Calculated properties

low-cristobalite SiO2(101) with 4.9 single silanol groups per square nanometre, reaction O-SiCl3* + H2O + H2O → O-SiCl2(OH)* + HCl + H2O (co-reactant's ligand exchange; following O-H* + SiCl4 → O-SiCl3* + HCl; the grafted Si is bonded to one O of the surface), 1.63 nm² surface cell by r2SCAN+rVV10 (remark: not checked against measurements) -> binding energy of both co-adsorbed molecules before reaction, negative if bound -1.54 eV, energy change on going from the separated reactants to the separated products -0.13 eV, best-site reaction energy including product desorption, from separated reactants to separated products (best of the sites found) -0.49 eV, reaction energy excluding product desorption (separated reactants to adsorbed products) -1.20 eV, overall ΔE for desorbing the two volatile by-products 1.08 eV